DFT results

Task: estimate the HSE06 result for Sr on La's site next to a vacancy of O in hexagonal La2O3 [P-3m1] (in its lowest form at each charge) (remark: the supercell may bias an open shell's anisotropy; not checked against measurements).
Answer: thermodynamic transition level ε(0/-1) relative to the valence band maximum at a hydrostatic volumetric strain of -1.5% 4.390 eV, thermodynamic transition level ε(0/-1) relative to the valence band maximum at a hydrostatic volumetric strain of +1.5% 4.302 eV, (0/-1) charge transition level above the VBM at -2% biaxial strain in the (001) plane 4.299 eV, (0/-1) charge transition level above the VBM at +2% biaxial strain in the (001) plane 4.278 eV, defect level E(0/-1) − E_v in the most stable orientation, uniaxially stressed along [100] to -1% strain 4.310 eV and defect level E(0/-1) − E_v in the most stable orientation, uniaxially stressed along [100] to +1% strain 4.329 eV

Task: estimate the HSE06 result for an As-on-B antisite complexed with a B vacancy defect in cubic BAs (most stable geometry for each charge state) (remark: the spin is unsure; not checked against measurements).
Answer: thermodynamic transition level ε(+1/0) relative to the valence band maximum at a hydrostatic volumetric strain of -1.5% 0.278 eV, thermodynamic transition level ε(+1/0) relative to the valence band maximum at a hydrostatic volumetric strain of +1.5% 0.319 eV, thermodynamic transition level +1/0 above the valence band edge for -2% biaxial strain on (001), in the most stable defect orientation 0.228 eV, thermodynamic transition level +1/0 above the valence band edge for +2% biaxial strain on (001), in the most stable defect orientation 0.136 eV, defect level E(+1/0) − E_v in the most stable orientation, uniaxially stressed along [110] to -1% strain 0.188 eV and defect level E(+1/0) − E_v in the most stable orientation, uniaxially stressed along [110] to +1% strain 0.248 eV

Q: What does HSE06 give for Ca on Ga's site next to interstitial H in wurtzite GaN [P63mc] (in its lowest form at each charge) (remark: not checked against measurements)?
A: The thermodynamic transition level ε(+1/0) relative to the valence band maximum at a hydrostatic volumetric strain of -1.5% is 0.042 eV, the thermodynamic transition level ε(+1/0) relative to the valence band maximum at a hydrostatic volumetric strain of +1.5% is 0.073 eV, the defect level E(+1/0) − E_v in the most stable orientation, uniaxially stressed along [100] to -1% strain is 0.009 eV and the defect level E(+1/0) − E_v in the most stable orientation, uniaxially stressed along [100] to +1% strain is 0.033 eV.

Task: estimate the HSE06 result for F replacing O complexed with Ge replacing Si in alpha-quartz SiO2 (most stable geometry for each charge state) (remark: the supercell may bias an open shell's anisotropy; not checked against measurements).
Answer: thermodynamic transition level ε(+1/0) relative to the valence band maximum at a hydrostatic volumetric strain of -1.5% 4.053 eV, thermodynamic transition level ε(+1/0) relative to the valence band maximum at a hydrostatic volumetric strain of +1.5% 3.903 eV, (+1/0) charge transition level above the VBM at -2% biaxial strain in the (001) plane 4.152 eV, (+1/0) charge transition level above the VBM at +2% biaxial strain in the (001) plane 3.769 eV, defect level E(+1/0) − E_v in the most stable orientation, uniaxially stressed along [100] to -1% strain 4.016 eV and defect level E(+1/0) − E_v in the most stable orientation, uniaxially stressed along [100] to +1% strain 3.914 eV

Task: estimate the HSE06 result for a vacancy of Te next to a vacancy of Te in zinc-blende CdTe [F-43m] (in its lowest form at each charge) (remark: the pair may not be bound; not checked against measurements).
Answer: thermodynamic transition level ε(+4/+2) relative to the valence band maximum at a hydrostatic volumetric strain of -1.5% 0.278 eV, thermodynamic transition level ε(+4/+2) relative to the valence band maximum at a hydrostatic volumetric strain of +1.5% 0.498 eV, thermodynamic transition level +4/+2 above the valence band edge for -2% biaxial strain on (001), in the most stable defect orientation 0.236 eV, thermodynamic transition level +4/+2 above the valence band edge for +2% biaxial strain on (001), in the most stable defect orientation 0.409 eV, defect level E(+4/+2) − E_v in the most stable orientation, uniaxially stressed along [110] to -1% strain 0.326 eV and defect level E(+4/+2) − E_v in the most stable orientation, uniaxially stressed along [110] to +1% strain 0.387 eV

Task: estimate the HSE06 result for Ca replacing Al complexed with the H interstitial in alpha-Al2O3 [No. 167] (most stable geometry for each charge state) (remark: the supercell may bias an open shell's anisotropy; not checked against measurements).
Answer: thermodynamic transition level ε(+1/0) relative to the valence band maximum at a hydrostatic volumetric strain of -1.5% 0.724 eV, thermodynamic transition level ε(+1/0) relative to the valence band maximum at a hydrostatic volumetric strain of +1.5% 0.704 eV, (+1/0) charge transition level above the VBM at -2% biaxial strain in the (001) plane 0.670 eV, (+1/0) charge transition level above the VBM at +2% biaxial strain in the (001) plane 0.538 eV, defect level E(+1/0) − E_v in the most stable orientation, uniaxially stressed along [100] to -1% strain 0.727 eV and defect level E(+1/0) − E_v in the most stable orientation, uniaxially stressed along [100] to +1% strain 0.704 eV

Q: What does HSE06 give for Pt on Si's site next to interstitial H in diamond cubic Si [Fd-3m] (in its lowest form at each charge)?
A: The thermodynamic transition level ε(+1/0) relative to the valence band maximum at a hydrostatic volumetric strain of -1.5% is 0.342 eV, the thermodynamic transition level ε(+1/0) relative to the valence band maximum at a hydrostatic volumetric strain of +1.5% is 0.339 eV, the thermodynamic transition level +1/0 above the valence band edge for -2% biaxial strain on (001), in the most stable defect orientation is 0.296 eV, the defect level E(+1/0) − E_v in the most stable orientation, uniaxially stressed along [110] to -1% strain is 0.244 eV and the defect level E(+1/0) − E_v in the most stable orientation, uniaxially stressed along [110] to +1% strain is 0.368 eV.

Task: estimate the HSE06 result for Nb replacing Hf complexed with Sr replacing Hf in m-HfO2 (most stable geometry for each charge state) (remark: the pair may not be bound; the supercell may bias an open shell's anisotropy; not checked against measurements).
Answer: thermodynamic transition level ε(-2/-3) relative to the valence band maximum at a hydrostatic volumetric strain of -1.5% 5.169 eV, thermodynamic transition level ε(-2/-3) relative to the valence band maximum at a hydrostatic volumetric strain of +1.5% 4.973 eV, (-2/-3) charge transition level above the VBM at -2% biaxial strain in the (001) plane 5.223 eV, (-2/-3) charge transition level above the VBM at +2% biaxial strain in the (001) plane 4.901 eV, CTL (-2/-3) referenced to the valence band edge at -1% strain, uniaxial loading along [100] 5.121 eV and CTL (-2/-3) referenced to the valence band edge at +1% strain, uniaxial loading along [100] 5.004 eV

Task: estimate the HSE06 result for N replacing P complexed with a P vacancy defect in indium phosphide InP (most stable geometry for each charge state).
Answer: thermodynamic transition level ε(+1/-1) relative to the valence band maximum at a hydrostatic volumetric strain of -1.5% 0.951 eV, thermodynamic transition level ε(+1/-1) relative to the valence band maximum at a hydrostatic volumetric strain of +1.5% 1.055 eV, thermodynamic transition level +1/-1 above the valence band edge for -2% biaxial strain on (001), in the most stable defect orientation 0.752 eV, thermodynamic transition level +1/-1 above the valence band edge for +2% biaxial strain on (001), in the most stable defect orientation 0.915 eV, defect level E(+1/-1) − E_v in the most stable orientation, uniaxially stressed along [110] to -1% strain 0.930 eV and defect level E(+1/-1) − E_v in the most stable orientation, uniaxially stressed along [110] to +1% strain 0.987 eV

Q: What does HSE06 give for Zn replacing Cu complexed with the H interstitial in cuprite Cu2O (most stable geometry for each charge state) (remark: the supercell may bias an open shell's anisotropy; a charge isn't stable at this strain; not checked against measurements)?
A: The thermodynamic transition level ε(0/-1) relative to the valence band maximum at a hydrostatic volumetric strain of -1.5% is 2.057 eV, the thermodynamic transition level ε(0/-1) relative to the valence band maximum at a hydrostatic volumetric strain of +1.5% is 2.212 eV, the thermodynamic transition level 0/-1 above the valence band edge for +2% biaxial strain on (001), in the most stable defect orientation is 2.028 eV, the defect level E(0/-1) − E_v in the most stable orientation, uniaxially stressed along [110] to -1% strain is 2.104 eV and the defect level E(0/-1) − E_v in the most stable orientation, uniaxially stressed along [110] to +1% strain is 2.106 eV.

Q: What does HSE06 give for the Fe interstitial in β-Si3N4 [No. 176] (most stable geometry for each charge state) (remark: the supercell may bias an open shell's anisotropy; not checked against measurements)?
A: The thermodynamic transition level ε(+1/0) relative to the valence band maximum at a hydrostatic volumetric strain of -1.5% is 4.688 eV, the thermodynamic transition level ε(+1/0) relative to the valence band maximum at a hydrostatic volumetric strain of +1.5% is 4.708 eV, the (+1/0) charge transition level above the VBM at -2% biaxial strain in the (001) plane is 4.534 eV, the (+1/0) charge transition level above the VBM at +2% biaxial strain in the (001) plane is 4.810 eV, the defect level E(+1/0) − E_v in the most stable orientation, uniaxially stressed along [100] to -1% strain is 4.670 eV and the defect level E(+1/0) − E_v in the most stable orientation, uniaxially stressed along [100] to +1% strain is 4.712 eV.

Task: estimate the HSE06 result for Li replacing Al complexed with Li replacing Al in aluminum nitride AlN (most stable geometry for each charge state) (remark: the spin is unsure; the pair may not be bound; its two charges lie on unlike sites or axes; not checked against measurements).
Answer: thermodynamic transition level ε(-1/-2) relative to the valence band maximum at a hydrostatic volumetric strain of -1.5% 1.685 eV, thermodynamic transition level ε(-1/-2) relative to the valence band maximum at a hydrostatic volumetric strain of +1.5% 1.735 eV, (-1/-2) charge transition level above the VBM at -2% biaxial strain in the (001) plane 2.037 eV, (-1/-2) charge transition level above the VBM at +2% biaxial strain in the (001) plane 1.428 eV, defect level E(-1/-2) − E_v in the most stable orientation, uniaxially stressed along [100] to -1% strain 1.870 eV and defect level E(-1/-2) − E_v in the most stable orientation, uniaxially stressed along [100] to +1% strain 1.697 eV